When SnTaO3 (C2) is calculated with DFT (r2SCAN), the avg. distance from Sn to its 2 NNs is 2.299 angstrom. When Ce1 Cu1 O1 S1 (P4/nmm, #129) is calculated with vdW-DF2, the calculated energy band gap is 0.00 eV. We ran DFT (PBEsol) on the point defect Er_Ba in perovskite barium stannate (1 out of 8) and found that its lattice constant a is 4.120 angstrom, its average bond length at the dopant site (12 nearest neighbors) is 2.829 angstrom and its ΔV/V (per-atom volumes) is -0.148 %. When Ag substituting for Cu in AuCu (P-3m1) (1 in 18) is calculated with r2SCAN+rVV10, the ΔE_sub is -0.11 eV. When a film with its surfaces parallel to the (110) planes of Au2 Mg1 Sc1 (thickness ≈ 9 Å, Cu substituted for the outermost Au) is calculated with DFT (LDA), the work function is 3.69 eV. We ran DFT (LDA) on the Cd2 Hg1 O3 (010) surface (Imm2, #44) (16.2 Å thick) and found that its valence band maximum below the vacuum level is 5.94 eV. When the (11-20) surface of Al (R-3m) (11.4 Å film) is calculated with vdW-DF-cx, the work function is 3.97 eV. Experiment gives Al (α-Al, fcc, Fm-3m) a work function of 4.28 eV. When Au4 Sc1 (I4/m, #87) is calculated with DFT (r2SCAN), the elastic stiffness constant C33 is 185.7 GPa, the elastic stiffness constant C44 is 65.15 GPa, the ν_VRH is 0.358, the polycrystalline P-wave velocity is 3.611 km/s, the vt (polycrystal) is 1.697 km/s and the Debye temperature from elastic constants is 218.1 K.